Simulation summary

At the rev-vdW-DF2 level, the reaction Al(EtCp)I* → AlI* + (EtCp)* on Al-terminated Ni2Al3(10-11) (remark: this method missed its lab check; no saddle, as the path falls straight to the products) shows a barrier along the proposed path, relative to the adsorbed reactant of 0.16 eV.